rocksalt RbF [Fm3̄m, no. 225] by HSEsol -> theoretical VBM–CBM gap 7.59 eV [experiment: band gap = 10.3 eV (rock salt, mostly low-temperature values)]